Calculated properties

Task: estimate the DFT-PBEsol result for MgAl2Se4 [I422, No. 97].
Answer: E_f -0.8 eV/atom

Q: What does hybrid DFT (HSE06) give for TaNbAs2 [Pc, No. 7]?
A: The enthalpy of mixing ΔH_mix from the I41md end members TaAs and NbAs is -2.224 meV/atom.

Task: estimate the GFN1-xTB (tight binding) result for GeC [P-6m2, No. 187] (-1% equibiaxial strain in (0001)) (remark: without LO-TO splitting).
Answer: maximum zone-center phonon frequency (no LO-TO splitting) 914 cm⁻¹

Task: estimate the DFT (r2SCAN) result for Al2S2Se [I4_1md, No. 109].
Answer: electron effective mass m* 0.40 m_0